DFT results

DFT-PBEsol run on Ru4FeAl5 in P4/mmm, (110)-oriented surface, 4.2 Å thick layer finished: mean nearest-neighbour distance = 2.508 Å, slab thickness d between the centres of the outermost atoms = 2.307 Å, minimum interatomic distance = 2.441 Å
PET-OMat-S+D3(BJ) (machine-learned potential) run on LaAuPH in P3m1 finished: cell volume per atom = 17.1 Å3/atom
r²SCAN+rVV10 run on In4Ga4SSe7 in Cm, neutral In vacancy (site 2 of 4), 48-atom cell (remark: doubtful) finished: net spin magnetic moment per cell = 0.103 Bohr magnetons, largest local spin magnetic moment μ_spin = 0.026 Bohr magnetons
HISS+SOC run on YHfP2 in R-3m, (11-20)-oriented surface, 7.6 Å thick layer finished: calculated VBM–CBM gap = 0.00 eV
optPBE-vdW run on Ba2Zn in I4/mcm, (101)-oriented surface, 13.7 Å thick layer finished: E_vac − E_F = 2.69 eV
r²SCAN+rVV10 run on BaPtSi3 in I4mm, neutral platinum-site vacancy (V_{Pt}), periodic cell with 25 atoms finished: electronic DOS in a window of about ±0.4 eV centered on the Fermi energy = 0.309 states/eV per atom
r²SCAN+SOC run on Ga6N5Sb in Pm, neutral gallium-site vacancy (V_{Ga}) (site 3 of 6), periodic cell with 24 atoms finished: electronic DOS in a window of about ±0.4 eV centered on the Fermi energy = 0.108 states/eV per atom
DFT (r2SCAN) run on Sc4ZrZn in P4/mmm finished: electronic DOS in a window of about ±0.2 eV centered on the Fermi energy = 1.148 states/eV per atom
MS-PBEl run on Cd2Ge2PSb3 in C2 finished: calculated VBM–CBM gap = 0.00 eV
SCAN+rVV10 run on Cd2Pb3Sn3S8 in Pmm2 (remark: doubtful: it includes the strain energy of another functional's geometry) finished: E_f = -0.54 eV per atom
WC run on BaMgBi2O5 in Immm finished: conduction-band effective mass = 0.30 m₀
DFT (r2SCAN) run on TiVGe in Pnma finished: E_f = -0.62 eV per atom
HSE06+D3(BJ) run on HfTaSe in P4/nmm, W substituting for Ta, 1 in 8 finished: energy of substitution = 0.32 eV
MACE-MPA-0 (machine-learned potential) run on GdCuS2 in P21/c, (110) surface, 9.3 Å film finished: surface formation energy = 0.59 J/m²
DFT (r2SCAN) run on SrIn2Bi in Pmmn, (001)-oriented surface, 15.2 Å thick layer finished: electronic DOS in a window of about ±0.2 eV centered on the Fermi energy = 0.379 states/eV per atom
r²SCAN+rVV10 run on La2Ir2Pt4Zn in C2/m (remark: doubtful: it includes the strain energy of another functional's geometry) finished: E_f = -0.70 eV per atom
HISS run on Co2Pt3Ni4 in C2/m, (100) surface, 10.4 Å film finished: electronic DOS in a window of about ±0.2 eV centered on the Fermi energy = 0.269 states/eV per atom, spin polarization around the Fermi energy = -20.56 %
DFT-PBEsol run on FeN2 in Pnnm finished: lattice parameter along the a axis = 3.823 Å, unit cell dimension b = 4.565 Å, length of lattice vector c = 2.528 Å
DFT-PBEsol run on CaGe2O5 in Pbam, niobium substituting for germanium (Nb_{Ge}) (6-fold site), 1/8 substitution (remark: doubtful: the moment doesn't fit the electron count, so bands are partly filled on this k-mesh) finished: net spin magnetic moment per cell = 0.556 Bohr magnetons, largest local spin magnetic moment μ_spin = 0.257 Bohr magnetons
DFT (r2SCAN) run on TaNbN in P2_1/m, (010)-oriented surface, 7.7 Å thick layer finished: E_vac − E_F = 3.61 eV
TASK run on MnFeCoNi in I-4m2, (100)-oriented surface, 6.9 Å thick layer finished: electronic DOS in a window of about ±0.2 eV centered on the Fermi energy = 0.864 states/eV per atom, spin polarization around the Fermi energy = -70.05 %, largest local spin magnetic moment μ_spin = 4.083 Bohr magnetons
r²SCAN+D3(BJ) run on La2Ir4CuAs3 in P-4m2 finished: electronic DOS in a window of about ±0.4 eV centered on the Fermi energy = 0.398 states/eV per atom
DFT (LDA) run on MgCd3STe3 in P3m1, (11-20)-oriented surface, 6.7 Å thick layer finished: ionization energy = 5.72 eV
LAK run on SrCa2Pt in Pnma finished: calculated energy separation between the highest filled and lowest empty states = 0.000 eV
rVV10 run on TaMo3ReS10 in Cm, freestanding sheet, 1 ML finished: ionization energy = 5.40 eV
DFT-PBEsol run on Na4LiRuO4 in C2 (remark: doubtful) finished: conduction-band effective mass = 6.58 m₀
r²SCAN+rVV10 run on Mo2S3Te in Pmm2, Fe substituting for Mo (site 4 of 4), 1 in 8 (remark: doubtful: the moment doesn't fit the electron count, so bands are partly filled on this k-mesh) finished: net spin magnetic moment per cell = 2.114 Bohr magnetons, largest local spin magnetic moment μ_spin = 2.602 Bohr magnetons
r²SCAN+SOC run on Hf3N in R-3c, titanium substituting for hafnium (Ti_{Hf}), 1/24 substitution finished: electronic DOS in a window of about ±0.4 eV centered on the Fermi energy = 0.603 states/eV per atom
DFT (r2SCAN) run on Mg2YAg, (110) slab, thickness ≈ 7 Å, In substituted for the outermost Mg finished: electronic DOS in a window of about ±0.2 eV centered on the Fermi energy = 0.551 states/eV per atom
DFT-PBEsol run on TiCoNiZn in I-4m2, (100)-oriented surface, 7.7 Å thick layer finished: E_vac − E_F = 4.43 eV
hybrid DFT (HSE06) run on MgSc2TaN4 in P2/m, molybdenum substituting for tantalum (Mo_{Ta}), 1/4 substitution finished: electronic DOS in a window of about ±0.4 eV centered on the Fermi energy = 0.121 states/eV per atom
DFT-PBEsol run on AgTl2VCl6, (10-10) slab, ~12 Å thick, indexed on the ordered crystal's axes, outermost Cl replaced by I finished: magnetic moment = 0.20 Bohr magnetons per atom